DFT results

Task: estimate the r2SCAN+rVV10 result for a wurtzite Al0.67Sc0.33N(0001) thin-film capacitor with its top and bottom Pt(111) electrodes shorted together (8 cation planes thick, ordered alloy with zigzag chains of the rarer cation, fcc Pt strained to fit the film, single domain, with 1/3 F added for each outermost cation at its top interface, polarized away from the top interface, at the interface that the polarization points toward) (remark: not checked against measurements; an interface reacted).
Answer: number of contacts from film Al to electrode Pt, normalized by interface area 10.9 per nm², shortest Al(film)–Pt(electrode) distance 2.53 angstrom, mean interfacial bond length between film Al and electrode Pt 2.71 angstrom, number of contacts from film Sc to electrode Pt, normalized by interface area 14.5 per nm², shortest Sc(film)–Pt(electrode) distance 2.69 angstrom and mean interfacial bond length between film Sc and electrode Pt 3.14 angstrom